First-principles data

## α-cristobalite SiO2(101) with 4.9 Q³ silanols/nm², N atom (in C4H13N2OSn; bonded to 2 C and Sn; one of 2 alike) of the adsorbed product of the step O-Sn(NMe2)3* + H2O → O-Sn(NMe2)2(OH)* + HNMe2 (earlier: Sn(NMe2)4 binds at O-H and loses NMe2 as HNMe2), adsorption density 0.61 nm⁻²
r²SCAN ΔSCF on r²SCAN+rVV10 geometries results
remark: its lab check passed, but had no case like this; the product may have lower forms
EB(N 1s) (adsorbate-free surface E_vac = 0, calibrated to one experimental line): 404.17 eV

## clean β-Si3N4(0001) surface, surface N atom (bonded to 2 Si, and to Hf of the adsorbate; 0.4 Å below the adsorbate-free surface's top heavy atom; one of 3 alike) beside the adsorbed product of the step HfCl4 → HfCl3* + Cl*, adsorption density 0.67 nm⁻²
r²SCAN ΔSCF on r²SCAN+rVV10 geometries results
remark: its lab check passed, but had no case like this; the surface is metastable, as it has a lower form; the product may have lower forms
EB(N 1s) (adsorbate-free surface E_vac = 0, calibrated to one experimental line): 402.74 eV
N 1s binding energy shift relative to the substrate peak: 0.11 eV
initial-state contribution to the substrate-referenced nitrogen 1s binding-energy shift: 0.39 eV
final-state (screening) contribution to the N 1s binding energy shift from the substrate line: -0.28 eV